DFT results

compound & space group & system & functional & remark & result \\
\hline
Ge2Sc5Te2 & Cmce & Si dopant on a Ge site, 1 of 8 replaced & LDA & doubtful: it includes the strain energy of another functional's geometry & substitution energy 0.11 eV \\
NbPtCu & P-6m2 & (11-20) surface, 8.6 Å film & LDA & doubtful: it includes the strain energy of another functional's geometry & surface energy per unit area 2.90 J/m^2 \\
N3V4 & - & thin (100)-oriented layer, ca. 8 Å thick, outermost vanadium exchanged for niobium & BEEF-vdW & - & theoretical energy band gap 0.00 eV \\
Fe4MgRh5 & P4/mmm & - & MACE-MPA-0 (machine-learned potential) & without LO-TO splitting & highest-frequency Γ mode without LO–TO splitting 296 cm⁻¹ \\